When an O atom (bonded to 1 In, 2 Ga and 1 Zn; 3.07 Å from the defect) at interstitial H (charge -1; as H on metal; nearest metals In at 1.8 Å, Ga at 1.9 Å, Ga at 2.5 Å, Ga at 2.8 Å and In at 3.8 Å) in InGaZnO4 (amorphous, quench rate = 3 K/ps) is calculated with LAK on r²SCAN geometries (remark: such values missed their lab check; a learned potential made the glass; usually not the lowest form at this charge; includes a lasting rearrangement of the glass), the electric quadrupole coupling constant C_Q of the O-17 nucleus is -2.24 MHz.